DFT results

transition-state theory on rev-vdW-DF2//r2SCAN+rVV10 (no better than guessing on published processes) gives the initial uptake of tetrakis(dimethylamido)hafnium after the inhibitor (dimethylamino)trimethylsilane (100 Pa; a layer with a one-molecule gap in each cell wherever it stays) on bare W(110) versus amorphous InGaZnO4 with 6.9 OH per nm² (precursor at 10 Pa) (remark: this method missed its lab check on sticking probabilities; first steps on ideal surfaces, not a film's selectivity; one patch of a glass that a learned potential made; the slab has a lower form; this approach missed its lab check on selectivity; uptake on InGaZnO4 may be too low; uptake on W(110) may be too high) a log10 of the uptake rate on W(110) over that on InGaZnO4 (150 °C) of 18.2, a log10 of the uptake rate on W(110) over that on InGaZnO4 (250 °C) of 16.7 and a log10 of the uptake rate on W(110) over that on InGaZnO4 (350 °C) of 15.7.